Crystal  Space group  System  Theory  Result
TlNbF8  Amm2  -  QSGW  calculated smallest direct gap 7.202 eV
Sc2CrCu9  P4/mmm  at the lattice parameters of Sc2CrNi9  r²SCAN  net moment 0.4 μB per atom
CrPt6Tl  P4/mmm  -  GGA-PBEsol  density of states within about 0.2 eV of the Fermi level 1.121 states/eV per atom; spin polarisation near the Fermi level 47.30 %; largest spin moment on one atom 2.415 μB; orbital moment of the most magnetic element 0.141 μB
MgCd2HgS4  I-42m  -  rMS-RPBEl  median energy of the optical transitions 5.882 eV
PdNb2S6  C2/m  +2.4% biaxial strain in the (010) plane, other dimensions held  vdW-DF2  density of states within about 0.2 eV of the Fermi level 0.149 states/eV per atom; energy relative to the unstrained cell 7.461 meV/atom; mean in-plane stress, positive in tension 2.127 GPa
BaNiO2  Cmcm  +1.6% biaxial strain in the (100) plane  r2SCAN50  calculated band gap 6.7 eV
CoNi4Al5  P3m1  -2.4% biaxial strain parallel to (0001)  GGA-PBEsol  density of states within about 0.2 eV of the Fermi level 0.710 states/eV per atom; spin polarisation near the Fermi level -21.47 %; largest spin moment on one atom 1.086 μB; energy relative to the unstrained cell 13.09 meV/atom; mean in-plane stress, positive in tension -7.076 GPa
InAl2BN4  P2/m  -  GGA-PBEsol  calculated smallest direct gap 1.510 eV